Computed values

formula; symmetry; case; method; remark; result
YbMgGe; Pnma; neutral Ge monovacancy (V_Ge), simulation box of 24 atoms; PBEsol; -; electronic DOS in a window of about ±0.4 eV centered on the Fermi energy 4.274 states/eV per atom
ilmenite CdSnO3; R-3; neutral Sn antisite on the Cd site (Sn_Cd), 40-atom cell, chemical potentials of the pure elements; HSE06; doubtful: it includes the strain energy of another functional's geometry; E_f 1.08 eV
La6In2Al; P-62m; (10-10) surface, 7.3 Å film; r2SCAN+SOC; -; computed band gap E_g 0.00 eV
Mn3Rh2Se8; C2/m; Fe incorporated on the Mn sublattice (Fe_Mn) (site 1 of 2), 1 of 6 replaced; PBEsol; not the ground state; "electronic DOS in a window of about ±0.4 eV centered on the Fermi energy 0.606 states/eV per atom; DOS spin polarization near E_F -5.67 %; total magnetic moment per cell 17.75 μB; largest local spin magnetic moment μ_spin 3.966 μB"
D019 Ti3In; P63/mmc; -; v2-sregTM; doubtful: the average over energy may be far from the value at the Fermi level itself, and can even change the other way; electronic DOS in a window of about ±0.4 eV centered on the Fermi energy 1.219 states/eV per atom
Pt6AuSn; P4/mmm; Cu substituting for Au, 1 in 4; HSE06; -; electronic DOS in a window of about ±0.4 eV centered on the Fermi energy 0.689 states/eV per atom
NbAu2(001); I4/mmm; t_film = 6.0 Å; r2SCAN+SOC; -; workfunction 4.46 eV
Ta3MoAs4P4; Cm; Nb incorporated on the Ta sublattice (Nb_Ta) (next to 5 As, 3 P and 3 Ta), 1 of 9 replaced; HSE06; -; electronic DOS in a window of about ±0.4 eV centered on the Fermi energy 0.218 states/eV per atom
Hf2Si; -; (10-10) film, about 12 Å thick, with Ta for the outermost Hf; HSE06; -; electronic DOS in a window of about ±0.2 eV centered on the Fermi energy 0.527 states/eV per atom
CdHg2Zn2Te5(010); R3m; t_film = 8.9 Å; LDA; doubtful: it includes the strain energy of another functional's geometry; E_surf 0.30 J/m²
RuPdGa2; Cmmm; -; PBEsol; -; computed band gap E_g 0.00 eV
Sc3CAs; Cmcm; La incorporated on the Sc sublattice (La_Sc) (14-fold site), 5.56% La-doped; AM05; -; electronic DOS in a window of about ±0.4 eV centered on the Fermi energy 0.775 states/eV per atom
NaCoNi2O6; C2/m; neutral O vacancy (site 1 of 2), 30-atom cell, from the pure elements; r2SCAN+rVV10; -; E_f 2.65 eV
ordered CuI0.25Cl0.75; P-43m; -; HSE06; doubtful: the pseudopotential, basis or grid may have caused an error; computed band gap E_g 1.61 eV
TaW; P-1; neutral W monovacancy (V_W) (site 3 of 4), 32-atom supercell, W-rich conditions; vdW-DF; doubtful: it includes the strain energy of another functional's geometry; E_f 3.29 eV
RbIrTe2(11-20); R-3m; t_film = 8.2 Å; r2SCAN; -; EA 2.95 eV